{"formula": "Ge7C", "sg": "Amm2", "case": "-1.6% biaxial strain in the (001) plane", "xc": "r2SCAN meta-GGA", "distance from C to its farthest first-shell neighbor [Å]": 2.220, "strain component in the direction normal to (001) [%]": 1.204}
{"formula": "Si2Ge3C", "sg": "Imm2", "case": "at 10 GPa", "xc": "r2SCAN meta-GGA", "distance from C to its farthest first-shell neighbor [Å]": 2.062, "relative change in volume ΔV/V0 [%]": -7.825}